DFT results

At the r2SCAN shifted to the HSE06 gap level, Hf(Se2O5)(SeO4) [Cc] shows a photon energy at which the direct absorption coefficient reaches 1 μm⁻¹ of 5.46 eV, a calculated absorption edge offset above E_g of 0.03 eV, a photon energy at which the direct absorption coefficient reaches 10 μm⁻¹ of 5.58 eV, a direct contribution to the absorption coefficient at 589 nm of 0.00 per μm and an ideal solar cell efficiency for a 0.5 μm thick absorber with direct absorption only of 0.0 %.